formula, space group, system, theory, remark, result
Mo4Nb, I4/mmm, -, PBE, doubtful, density of states within about 0.2 eV of the Fermi level 0.887 states/eV per atom
Rh2FeMn, P4/mmm, -, optB86b-vdW, -, density of states within about 0.4 eV of the Fermi level 0.960 states/eV per atom; largest spin moment on one atom 3.258 μB
In4PAs3, R3m, -, PET-OMAD-S (machine-learned potential), -, formation energy -0.19 eV per atom
Ag3AuIn4N4I4, C2, +1.2% uniaxial strain along [010], PBE, -, "energy relative to the unstrained cell 0.462 meV/atom; uniaxial stress, positive in tension 0.529 GPa"